La$_{2}$Co$_{2}$Cd in P4/mbm / DFT-PBE / volume: 22.6 Å^3/atom
zinc blende InSb in F-43m / r2SCAN+rVV10 / empirically estimated Vickers hardness: 3.374 GPa / longitudinal acoustic velocity (polycrystalline average): 3.630 km/s / v$_{t}$ (polycrystal): 1.989 km/s / Debye temperature (elastic): 202.3 K; vs lab value: Knoop hardness = 220 kgf/mm² (25 g load, orientation-dependent), longitudinal speed of sound = 3.66 km/s (298 K), transverse speed of sound = 1.91 km/s (293 K), Debye temperature = 200 K (zincblende, 0 K)
Sc$_{3}$GaN$_{4}$ in P4/mmm / PET-MAD-S 1.6 (machine-learned potential) / E$_{f}$: -1.69 eV atom⁻¹
TiTaN$_{2}$ in P3m1, +2.4% biaxial strain in the (0001) plane, other dimensions held / DFT-PBE / electronic density of states near the Fermi level (within about 0.2 eV): 0.711 states/eV per atom / average Fermi velocity: 2.747 10⁵ m/s
ZrOTe in P-4m2 / DFT-PBEsol / volume: 23.1 Å^3/atom
Cd$_{2}$VAsO$_{7}$ in C2/m, +3.6% shear strain between [100] and [010] / DFT (LDA) / strain-induced change in total energy: 2.595 meV/atom / shear stress τ: 1.725 GPa
ScY2AlO6 in R3 / SevenNet-l3i5 (machine-learned potential) (remark: without LO-TO splitting) / highest optical phonon frequency at Γ: 627 cm-1
LaSbSc$_{2}$O$_{6}$ in R32, at 12 GPa / DFT-r2SCAN / a: 5.634 Å / cell length c: 13.39 Å / volumetric mass density: 6.042 g cm⁻³ / mean nearest-neighbour distance: 2.088 Å / shortest Sc–neighbor distance in the first coordination shell: 2.032 Å / d$_{max}$ from Sc to its first coordination shell: 2.076 Å